r2SCAN+U with spin–orbit coupling run on TiNb3O6 in R-3, holes (remark: The undoped crystal's own electrons and holes change the coefficient by 10 μV/K or more up to 10¹⁸ per cm³ at 600 K and up to 10²⁰ at 900 K, and the second set's often at heavier doping and lower temperature too. Those values hang on the gap, and on giving electrons and holes the same relaxation time. HSE06 gives these bands a gap of 1.36 eV) finished: highest power factor over relaxation time (300 K) = 9.6 ×10¹⁰ W/(m K² s), highest power factor over relaxation time (600 K) = 16 ×10¹⁰ W/(m K² s), highest power factor over relaxation time (900 K) = 16 ×10¹⁰ W/(m K² s)
r2SCAN meta-GGA run on Au2SrSiSe4 in I222 (remark: signs depend on the cell's orientation) finished: second-harmonic coefficient (d14) = -10.0 pm/V
r2SCAN meta-GGA run on Ru2Er2O7 in Fd-3m finished: energy of formation = -2.50 eV/atom
r2SCAN meta-GGA run on LaSbO4 in P2_1/c, evaluated at temperature T = 300 K finished: lattice thermal conductivity within one 100 nm grain (a) = 2.2 W/(m K), lattice thermal conductivity within one 100 nm grain (b) = 2.2 W/(m K), lattice thermal conductivity within one 100 nm grain (c) = 1.8 W/(m K)
r2SCAN+U run on Co4Cu3LaO12 in Im-3, evaluated at temperature T = 300 K finished: median free path (heat carriers) = 130 nm, median speed (heat carriers) = 4.0 km/s, median lifetime (heat carriers) = 30 ps
r2SCAN meta-GGA run on TiNa4O4 in P-1, evaluated at temperature T = 600 K finished: lattice thermal conductivity within one 100 nm grain (a) = 1.9 W/(m K), lattice thermal conductivity within one 100 nm grain (b) = 1.9 W/(m K), lattice thermal conductivity within one 100 nm grain (c) = 2.0 W/(m K)
r2SCAN meta-GGA run on HfZr2Pt4Sb4 in I-42m finished: rms displacement at 298 K (Hf, c) = 0.065 Å, rms displacement at 298 K (Hf, perpendicular to c) = 0.065 Å, rms displacement at 298 K (Zr, c) = 0.066 Å, rms displacement at 298 K (Zr, perpendicular to c) = 0.065 Å, rms displacement at 298 K (Pt, c) = 0.071 Å, rms displacement at 298 K (Pt, perpendicular to c) = 0.070 Å
r2SCAN meta-GGA run on Al2BaAs2O7 in R32 finished: energy above hull = 0.0 meV/atom, cohesive energy = 5.45 eV/atom, density = 3.83 g/cm³
HSE06 with spin–orbit coupling run on Ag3GeF7 in Cm, holes (remark: The holes are so heavy that they may hop rather than move in bands, which the calculation assumes) finished: Seebeck coefficient at 600 K (doping 1e+18 per cm³) = 794 μV/K, Seebeck coefficient at 600 K (doping 1e+19 per cm³) = 596 μV/K, Seebeck coefficient at 600 K (doping 1e+20 per cm³) = 397 μV/K, Seebeck coefficient at 600 K (doping 1e+21 per cm³) = 197 μV/K
r2SCAN+rVV10 run on C4H2O3 in P2_12_12_1 finished: mean phonon frequency (C) = 879 cm-1, mean phonon frequency (H) = 1628 cm-1, mean phonon frequency (O) = 509 cm-1
r2SCAN meta-GGA run on GaInCu2S4 in I-42m finished: highest phonon frequency = 370 cm-1, highest longitudinal phonon frequency at gamma = 364 cm-1, mean phonon frequency = 203 cm-1, Debye temperature of the mean phonon frequency = 390 K, widest phonon gap = 69 cm-1, zero point energy = 37.8 meV/atom
r2SCAN meta-GGA run on BiAg2AsSe4 in Imma finished: energy of formation = -0.18 eV/atom